Calculated properties

Task: estimate the DD-PBE0 on HSE06 geometries result for Fe on Ga's site next to interstitial N in wurtzite GaN in P63mc (charge +2, spin 2, about C1 symmetry, nucleus: N with 1 N at 1.18 Å, 1 Fe at 1.96 Å and 1 Ga at 2.00 Å, part of the defect, 1.96 Å from the atom with the most spin) (remark: may be spin-contaminated).
Answer: isotropic ¹⁴N hyperfine coupling a 3.28 MHz, axial ¹⁴N hyperfine coupling b (A∥ = a + 2b) -1.83 MHz, quadrupole coupling eQVzz/h of ¹⁴N 4.12 MHz and net spin on the atom (in its Voronoi cell) -0.137 electrons

Q: What does r2SCAN on HSE06 geometries give for the (Mg<sub>B</sub>–C<sub>N</sub>) defect complex in boron nitride (BN) in F-43m, No. 216 (charge -1, spin 1/2, about C3v symmetry, nucleus: N with 4 B at 1.54 to 1.58 Å, 2.33 Å from the atom with the most spin, mean of 3 alike) (remark: in a test radical the isotropic part was over 25% off the all-electron value)?
A: The isotropic ¹⁴N hyperfine coupling a is 17.4 MHz and the axial ¹⁴N hyperfine coupling b (A∥ = a + 2b) is 3.25 MHz.

Task: estimate the HSE result for the (Ge<sub>Al</sub>–Ga<sub>Al</sub>) defect complex in wurtzite aluminum nitride in P6<sub>3</sub>mc, No. 186 (charge 0, spin 1/2, about Cs symmetry, nucleus: N with 4 Al at 1.88 to 1.89 Å, 4.8 Å from the atom with the most spin) (remark: this charge is never the stable one; rough, as it's sensitive to the k-mesh).
Answer: isotropic ¹⁴N hyperfine coupling a 8.71 MHz and axial ¹⁴N hyperfine coupling b (A∥ = a + 2b) 0.32 MHz